Simulation summary

[r²SCAN-D4//PBE0-D3(BJ)] gas-phase reaction Si2H6 → SiH(SiH3) + H2 (remark: the program warned about an electronic state): reaction enthalpy at 298 K = 247.2 kJ/mol
[ωB97M-V//PBE0-D3(BJ)] the gas-phase reaction VI4 + NH3 → VI3(NH2) + HI (remark: not checked against measurements): reaction enthalpy at 298 K = 25.0 kJ/mol, Gibbs energy of reaction at 298 K and 1 bar = 18 kJ/mol, Gibbs energy of reaction at 500 K and 1 bar = 11 kJ/mol, Gibbs energy of reaction at 700 K and 1 bar = 3 kJ/mol
[PBE0-D3(BJ)] gas-phase reaction InMe3 + H2S → InMe2(SH) + CH4 (remark: not checked against measurements): reaction enthalpy at 298 K = -128.7 kJ/mol, reaction entropy at 298 K and 1 bar = -9 J/(mol K)
[rev-vdW-DF2//PBE0-D3(BJ)] the gas-phase reaction SiCl2(CH3)2 → SiCl2CH3 + CH3 (remark: not checked against measurements): reaction enthalpy at 298 K = 368.8 kJ/mol
[CCSD(T)//PBE0-D3(BJ)] the gas-phase reaction CH3C(CH2)CH3 → CH3CCH2 + CH3 (remark: not checked against measurements): reaction enthalpy at 298 K = 412.3 kJ/mol
[PBE0-D3(BJ)] gas-phase reaction BMe2(NHiPr) → BHMe2 + HN=CMe2 (remark: not checked against measurements): reaction enthalpy at 298 K = 223.4 kJ/mol, reaction entropy at 298 K and 1 bar = 184 J/(mol K)
[PBE0-D3(BJ)//ωB97X-D3(BJ)] gas-phase reaction between WOF₄ and HI yielding the addition product W(OH)F₄I (remark: not checked against measurements): reaction enthalpy at 298 K = 8.6 kJ/mol
[r²SCAN-D4//PBE0-D3(BJ)] gas-phase reaction AlMeCl2 + H2O → AlCl2(OH) + CH4 (remark: not checked against measurements): reaction enthalpy at 298 K = -126.9 kJ/mol
[r²SCAN-D4//PBE0-D3(BJ)] the gas-phase reaction TiHF3 → TiF2 + HF (remark: not checked against measurements): reaction enthalpy at 298 K = 318.8 kJ/mol
[r²SCAN-D4//PBE0-D3(BJ)] the gas-phase reaction V(NEt2)4 → VH(NEt2)3 + EtN=CHMe (remark: not checked against measurements): reaction enthalpy at 298 K = 180.2 kJ/mol
[ωB97M(2)//PBE0-D3(BJ)] gas-phase reaction cymene → cyclo[C(CH3)CHCHC(CHCH3)CHCH] + CH3, cymene: p-cymene: reaction enthalpy at 298 K = 328.3 kJ/mol
[optB88-vdW//PBE0-D3(BJ)] gas-phase reaction Al(CH3CH(CH2)CH3)3 → Al(CH3CH(CH2)CH3)2(CH3) + CH3CHCH2 (remark: not checked against measurements): reaction enthalpy at 298 K = 74.5 kJ/mol
[r²SCAN+rVV10//PBE0-D3(BJ)] gas-phase reaction Al(N(CH3)2)2(CH3O) → AlH(N(CH3)2)(CH3O) + CH3NCH2 (remark: not checked against measurements): reaction enthalpy at 298 K = 168.7 kJ/mol
[r²SCAN-D4//PBE0-D3(BJ)] gas-phase reaction ZnMe(NMe2) → ZnHMe + MeN=CH2 (remark: not checked against measurements): reaction enthalpy at 298 K = 107.4 kJ/mol
[ωB97M-V//PBE0-D3(BJ)] gas-phase reaction Ir(dmap)3 + H2O → Ir(OH)(dmap)2 + Hdmap, dmap: 1-dimethylamino-2-propoxo (remark: not checked against measurements): reaction enthalpy at 298 K = 64.0 kJ/mol, Gibbs energy of reaction at 298 K and 1 bar = 37 kJ/mol, Gibbs energy of reaction at 500 K and 1 bar = 20 kJ/mol, Gibbs energy of reaction at 700 K and 1 bar = 4 kJ/mol
[ωB97M(2)//PBE0-D3(BJ)] the gas-phase reaction SiH4 + H2S → SiH3(SH) + H2 (remark: not checked against measurements): reaction enthalpy at 298 K = -34.5 kJ/mol